DFT results

At the r2SCAN+D3(BJ) level, InGa3S4 [P3m1] shows a theoretical E<sub>gap</sub> of 1.70 eV.
According to r2SCAN+SOC, BiGaAsSb [R3m] has a theoretical E<sub>gap</sub> of 0.00 eV.
According to DFT (r2SCAN), BaCaHf2O6 [I-42m] (on the lattice of SrCaHf2O6) has a theoretical E<sub>gap</sub> of 4.80 eV.
According to DFT-PBE, ordered Mg<sub>0.5</sub>Cd<sub>0.5</sub>S [R3m, #160] (-1% biaxial strain in the (0001) plane) has a theoretical E<sub>gap</sub> of 1.86 eV.